Calculated properties

AlN, Ir_Al defect, charge -2, spin 1, about C3v symmetry, nucleus: Al with 4 N at 1.84 to 1.92 Å, 2.76 Å from the atom with the most spin, mean of 3 alike by HSE06 (remark: the isotropic part lacks core polarization) → principal ²⁷Al hyperfine coupling of smallest magnitude 0.18 MHz, principal ²⁷Al hyperfine coupling of second-largest magnitude -1.15 MHz, aluminum-27 A-tensor principal value with the largest magnitude -2.10 MHz